formula  symmetry  case  method  remark  result  experiment
Na2HSI  P21/m  -  HSE06  -  lattice constant a 7.182 Å; lattice constant b 4.528 Å; lattice constant c 7.878 Å  -
Mg2CdZnSe4  P3m1  Sb substituting for Cd, 1 in 4  PBEsol+D3  doubtful: it includes the strain energy of another functional's geometry  substitution energy 2.61 eV  -
ordered NaInAs0.25P0.75  P1  -  HSE06  -  bulk modulus 34 GPa  -
Al2Pt7CaBa2  R-3m  neutral platinum on the aluminum site (Pt_Al), 48-atom supercell, referenced to the pure elements  r2SCAN+rVV10  doubtful  formation energy 2.05 eV  -
FrK2H3  P-3m1  (11-20) surface, 4.1 Å film  mTASK  -  ionization energy 3.69 eV  -
K2Li2ThS4  C2/m  (010) surface, 8.2 Å film  PBEsol  -  ionization energy 4.25 eV  -
CaOCl  -  sheet  HSE06  -  lattice constant a 4.360 Å; lattice constant b 6.260 Å; height between the outermost atoms 5.738 Å  -
ordered Ba0.5Sr0.5O  P4/mmm  -  LDA  -  elastic constant C44 42.31 GPa; Poisson's ratio (Hill average) 0.277; longitudinal speed of sound in a polycrystal 5.215 km/s; transverse speed of sound in a polycrystal 2.897 km/s; elastic Debye temperature 364.0 K  -
Ti2SiN  P63/mmc  substitutional tin on the silicon site (Sn_Si), substitution level 1/8  r2SCAN+SOC  -  density of states within about 0.4 eV of the Fermi level 0.442 states/eV per atom  -
Rh8AgW3  P1  small pair separation  rev-vdW-DF2  -  density of states within about 0.4 eV of the Fermi level 0.712 states/eV per atom  -
Al3AsSb2  I-4m2  -  PET-OMAD-S (machine-learned potential)  -  lowest optical phonon at the zone centre (negative if imaginary) 60.91 cm⁻¹  -
SiGe  R3  neutral Ge vacancy (site 1 of 4), 48-atom cell  HSE06  doubtful  net spin moment of the cell 0.000 μB; largest spin moment on one atom 0.000 μB  -
MnBi2ZnO6  R3  neutral bismuth monovacancy (V_Bi) (site 2 of 2), simulation box of 30 atoms  HSE06  -  calculated widest gap near the Fermi level 0.952 eV; calculated gap between filled and empty levels 0.952 eV; net spin moment of the cell 6 μB; largest spin moment on one atom 2.797 μB  -
NiCoY2B2N2  P-4m2  substitutional manganese on the cobalt site (Mn_Co), substitution level 1/4  MACE-MPA-0 (machine-learned potential)  -  substitution energy 0.62 eV  -
CuPdLaCa  Pm  -  PET-OMat-S (machine-learned potential)  -  shear modulus (Hill average) 18.19 GPa; Young's modulus (Hill average) 48.48 GPa; Poisson's ratio (Hill average) 0.333; longitudinal speed of sound in a polycrystal 3.520 km/s; transverse speed of sound in a polycrystal 1.763 km/s; elastic Debye temperature 202.0 K  -
ZnNi8Ir2  C2/m  (001) slab, film thickness 10.9 Å  PBEsol  -  density of states within about 0.2 eV of the Fermi level 1.412 states/eV per atom; spin polarisation near the Fermi level -28.17 %; largest spin moment on one atom 0.868 μB  -
Cu2Ni3Co  P4mm  -  HSE06  -  calculated band gap 0.00 eV  -
Pd2Y3  P4/mbm  (100) slab, film thickness 15.4 Å  optB88-vdW  -  density of states within about 0.2 eV of the Fermi level 1.014 states/eV per atom  -
ZnNa2Ge2S6  Cc  substitutional mercury on the sodium site (Hg_Na) (6-fold site), substitution level 1/8  PBEsol  -  calculated widest gap near the Fermi level 1.070 eV; calculated gap between filled and empty levels 0.026 eV  undoped ZnNa2Ge2S6 (Cc): band gap = 3.25 eV
CuNiNb6  I4/mmm  (100) slab, film thickness 4.6 Å  HSE06  -  calculated band gap 0.00 eV  -
SnTi2Hf2S10  C2/m  2D slab, number of layers: 2  r2SCAN+D3(BJ)  -  mean distance to the nearest neighbour 2.464 Å; height between the outermost atoms 8.805 Å; mean spacing of the layers 5.842 Å  -
AlGa6AsSb6  Imm2  neutral aluminum on the antimony site (Al_Sb) (site 3 of 3), 28-atom supercell, referenced to the pure elements  r2SCAN+D4  doubtful: it includes the strain energy of another functional's geometry  formation energy 2.08 eV  -
half-Heusler TiPtGe  F-43m  Re substituting for Pt, 1 in 8  PBEsol+DMFT  -  largest lasting moment of a d shell in the paramagnet 0.272 μB; largest instantaneous moment of a d shell 1.578 μB  -
CrMn4O8  C2/m  neutral chromium on the manganese site (Cr_Mn) (site 1 of 3), simulation box of 26 atoms  r²SCAN  not the ground state; doubtful  spin polarisation near the Fermi level 4.19 %  -
Ti3Pb2O8  C2/m  (110) slab, film thickness 5.3 Å  LDA+U  -  calculated smallest direct gap 3.118 eV  -
CuIrMo6  Pm-3  substitutional lithium on the copper site (Li_Cu), substitution level 1/4  HSE06  -  density of states within about 0.4 eV of the Fermi level 0.816 states/eV per atom  -
AuPd  Pmma  (100) slab, film thickness 9.3 Å  MS1  -  density of states within about 0.2 eV of the Fermi level 0.851 states/eV per atom  -
SnCdAg2Se4  Pm  substitutional chlorine on the selenium site (Cl_Se) (site 1 of 4), dopant: Cl, 12.5%  r²SCAN  -  lattice constant a 6.941 Å; lattice constant b 4.485 Å; lattice constant c 7.302 Å; mean distance from the doped site to its 4 nearest neighbours 2.807 Å; change in volume per atom 0.474 %  -
Hf3CoGe2  Pnma  (100) surface, 10.5 Å film  PBEsol  -  work function 4.21 eV  -
Pb2Ca2SbBiS  I4mm  -  PBEsol  -  formation energy -0.64 eV per atom  -
Rb4SSe  P4/mmm  (101) surface, 4.5 Å film  HISS  -  calculated smallest direct gap 2.616 eV  -
AlAg4Sc5  P4/mmm  -  PET-MAD-S 1.6 (machine-learned potential)  -  volume 19.9 Å³ per atom  -